Calculated properties

## Pt₂Ag (P3̄m1, #164)
r2SCAN results
ρ_calc: 17.48 g/cm^3
energy above the lowest-energy combination of other phases: 34 meV/atom
crystal binding energy relative to isolated atoms: 4.75 eV per atom
N(EF): 0.94 per eV per atom

## CdI2-type ZrTe₂
r2SCAN+D4 results
elongation ratio of the Wulff shape: 1
particle flatness (Wulff model): 3.8
fraction of the Wulff shape covered by the predominant {hkl} family: 60 %
weighted surface energy γ̄ (Wulff shape): 0.28 J m-2
nanoparticle formation energy (size 5 nm): -0.970 eV per atom
sphericity of the equilibrium crystal shape: 0.71

## Ag₂CuCoO₄ (P2/m, #10)
r2SCAN+U results
net magnetization: 0.0 Bohr magnetons per atom

## LaMg₃Al₈ (P3m1, #156)
r2SCAN results
V/N: 19 Å³ per atom

## ThHg₃ (P6₃/mmc, #194)
r2SCAN results
ρ_calc: 13.92 g/cm^3
energy above the lowest-energy combination of other phases: -34 meV/atom
crystal binding energy relative to isolated atoms: 2.14 eV per atom
N(EF): 0.52 per eV per atom
experiment: ThHg3 (Ni3Sn type, P63/mmc): density = 14.39 g/cm³ (calculated from X-ray lattice parameters)

## GdIrIn (P-62m)
r2SCAN results
net magnetization: 0.0 Bohr magnetons per atom

## α-quartz-type GaAsO₄
HSE06 results
calculated minimum vertical gap between the valence and conduction bands: 5.49 eV

## Nb2SnC MAX phase (P63/mmc), (0001) surface
BEEF-vdW, on RPBE's structures results
adsorption energy ΔE_H calculated with the BEEF-vdW functional: -1.10 eV
adsorption energy ΔE_ads of OH calculated with the BEEF-vdW functional: -2.10 eV
BEEF-vdW adsorption energy of H relative to that of OH: 1.00 eV